According to RPBE//rev-vdW-DF2, adsorbed MoBr2 on tetragonal MoSi2(112) (Si termination, 12.1 O/nm² preadsorbed) (lateral cell area: 1.24 nm²) (remark: the same calculation in rev-vdW-DF2 missed its lab check on clean surfaces; the surface itself rearranges; a bond is so stretched that an adsorbate may be little more than its pieces; the layer has a lower arrangement that the search missed; may include a further rebuilding of the surface) has a formation energy referenced to solid Mo and gas-phase HBr and H2 of -0.15 eV and a ΔΔE_ads vs. clean surface (positive = weaker binding) of 2.44 eV.
According to r2SCAN+rVV10, a free-standing HfO2 slab (parent phase: monoclinic P21/c, orientation: (-111), cation layers: 6) (unpassivated, 44 Å² surface cell containing 2 Lu_Hf and 1 oxygen vacancy, dopants mid-slab) (remark: not checked against measurements; the k-mesh can miss a band edge; 4f levels left out) has an ionization energy (IE) on the side with the higher vacuum energy of 6.85 eV, an ionisation energy on the lower-vacuum-level side of 6.74 eV, a depth of the conduction band minimum below the higher of the two surface vacuum levels of 3.12 eV, an electron affinity (EA) on the lower-vacuum-level side of 3.01 eV and a computed Eg (counting any surface states) of 3.73 eV.
According to r2SCAN on r2SCAN+rVV10 geometries, 2H-MoS2 (P63/mmc) with Ta on 12.5% of the Mo sites (2.3×10²¹ cm⁻³) (bulk layered crystal, periodic array of neutral dopants, at the undoped r2SCAN+rVV10 lattice, no spin-orbit coupling) (remark: the same calculation in HSE06 missed its lab check; the band is ill-defined at some k-points) has an optical (conductivity) effective mass of holes of 0.923 m_0 and a plasma energy Ep without background dielectric screening of 1.86 eV.
At the r2SCAN+rVV10 level, S-adsorbed NiAl(110) (θ = 4.3 S/nm², initially adsorbate-free surface) (A = 0.92 nm² per surface cell) shows an initial-state mean Bader charge of the surface nickel atoms that go on to bond 1 added S of -1.81 e, a mean net atomic charge (Bader) after modification, surface Ni with 1 added S neighbours of -1.41 e, a pre-modification average Ni–Al back-bond distance (bonds that remain unbroken) at surface Ni sites that bind 1 added S of 2.448 Å and a mean d(Ni–Al) of intact back bonds, post-modification, surface Ni with 1 added S of 2.463 Å.
At the ωB97M-V//PBE0-D3(BJ) level, the gas-phase reaction PH2(NiPr2) → PH + HNiPr2 (remark: not checked against measurements; the products need a change of spin) shows an enthalpy of activation, ΔH‡, at T = 298 K for one step of 215.0 kJ/mol, a Gibbs free energy of activation at 298 K and 1 bar (one step) of 216 kJ/mol, a Gibbs free energy of activation at 500 K and 1 bar (one step) of 215 kJ/mol and a Gibbs free energy of activation at 700 K and 1 bar (one step) of 215 kJ/mol.
According to r2SCAN meta-GGA, Ir3Y (No. 166) (r²SCAN geometry) has a ρ₀λ product along a (constant mean free path approximation) of 15.3 ×10⁻¹⁶ Ω m², a ρ₀λ product along c (constant mean free path approximation) of 13.0 ×10⁻¹⁶ Ω m² and a ρλ product (constant mean free path, from the direction-averaged conductivity) of 14.4 ×10⁻¹⁶ Ω m².
According to r2SCAN-D4//ωB97X-D3(BJ), the gas-phase dissociative electron attachment e⁻ + SiHEt3 → SiEt3 + H⁻ (remark: not checked against measurements) has a thermochemical threshold Eth(0 K) of 3.12 eV.
According to HSE06 on r2SCAN geometries, an O atom (bonded to 1 In, 1 Ga and 1 Zn at 1.85 to 2.19 Å) in amorphous mixed oxide of indium, gallium and zinc in the atomic proportions 3:1:2 (melt-quench model no. 1, without defects) (remark: such values missed their lab check; a learned potential made the glass; the sign means little, as η is near 1) has a ¹⁷O quadrupole coupling C_Q (eQV_zz/h) of 5.02 MHz.